We ran HSE06 ΔSCF on r2SCAN+rVV10 geometries on an F atom (bonded to Si; one of 3 alike) of intact adsorbed SiF4 on fluorinated m-HfO₂(1̄11) at a coverage of 18.3 F atoms nm⁻² (coverage 0.76 per nm²) (remark: its lab check passed, but had no case like this; the surface is metastable, as it has a lower form) and found that its F 1s core ionization energy (relative to the vacuum level of the surface with no adsorbate, calibrated using one experimental peak) is 694.16 eV.